At the DFT (PBE) level, InScN2 in P3m1 (at 6 GPa) (remark: without LO-TO splitting) shows a highest-frequency Γ mode without LO–TO splitting of 571 cm^-1. At the DFT-LDA level, Ir$_{3}$PtGeSi$_{3}$ in Pm shows a near-Fermi-level density of states (DOS, window half-width ≈ 0.2 eV) of 0.257 states/eV per atom.